Calculated properties

We ran r²SCAN on neutral interstitial O (O_{i}) in TiVO3 (No. 161) (40-atom simulation cell) (remark: not the ground state) and found that its net μ_spin per cell is 22 Bohr magnetons and its largest on-site spin moment is 2.311 Bohr magnetons.